DFT results

At the DFT-PBEsol level, a neutral V vacancy in VFe4Al3 (P4/mmm) (32-atom cell, from the pure elements) shows a formation energy E_f of 4.42 eV.
At the DFT-PBEsol level, the neutral point defect V_N in titanium gallium nitride (Ti3Ga2N) (#213) (24-atom simulation cell, with respect to the elemental phases) shows a formation energy E_f of 4.43 eV.
At the r2SCAN+D3(BJ) level, a neutral Ti vacancy (12-fold site) in Ti2As (P31m) (54-atom cell, As-rich) shows a formation energy E_f of -0.90 eV.
According to DFT (LDA), the neutral point defect V_S (site 1 of 2) in potassium palladium sulfide (K2PdS2) (#36) (30-atom simulation cell, with respect to the elemental phases) (remark: doubtful: it includes the strain energy of another functional's geometry) has a formation energy E_f of 2.86 eV.
According to DFT (LDA), a neutral Au vacancy (next to 6 In and 3 Y) in YAuIn (P31m) (27-atom cell, from the pure elements) (remark: doubtful: it includes the strain energy of another functional's geometry) has a formation energy E_f of 1.90 eV.
At the r2SCAN+rVV10 level, the neutral point defect V_Sn (next to 2 S and 4 Se) in Sn3HfS6Se2 (#6) (24-atom simulation cell, with respect to the elemental phases) (remark: doubtful) shows a formation energy E_f of 4.08 eV.
At the DFT-HSE06 level, a neutral Mo vacancy in SnMoSe4 (Cm) (36-atom cell, from the pure elements) (remark: doubtful: it includes the strain energy of another functional's geometry) shows a formation energy E_f of 1.59 eV.
At the SevenNet-l3i5 (machine-learned potential) level, the neutral point defect In_Ti in TiIn3 intermetallic (#139) (Ti-rich environment, 36 atoms per supercell) shows a formation energy E_f of 0.95 eV.
According to BEEF-vdW, the neutral point defect V_S (site 2 of 4) in tantalum niobium rhenium sulfide (TaNb2ReS8) (#44) (24-atom simulation cell, with respect to the elemental phases) (remark: doubtful: it includes the strain energy of another functional's geometry) has a formation energy E_f of 2.31 eV.
According to MS0, the neutral point defect Mo_Ta in a sheet of tantalum molybdenum selenide (TaMoSe4) (36-atom simulation cell, with respect to the elemental phases) (remark: doubtful: it includes the strain energy of another functional's geometry) has a formation energy E_f of 0.40 eV.
At the DFT-PBEsol level, the neutral point defect Sb_As (site 1 of 6) in Al6GaAs6Sb (#160) (42-atom simulation cell, with respect to the elemental phases) shows a formation energy E_f of 0.54 eV.
According to r2SCAN+SOC, a neutral Ag-on-Ti antisite (site 1 of 2) in Ti3AgS6 (P-31c) (40-atom cell, from the pure elements) has a formation energy E_f of 5.62 eV.